Calculated properties

## Pt₃ScLa₂Si₄ (P4̄m2, #115), neutral La vacancy, cell size N_atoms = 30
HSE12 results
density of states within about 0.4 eV of the Fermi level: 0.349 states/eV per atom

## Zn₂Sn₂SrBaSb₄ (Cm, #8)
OFR2 results
density of states within about 0.4 eV of the Fermi level: 0.140 states/eV per atom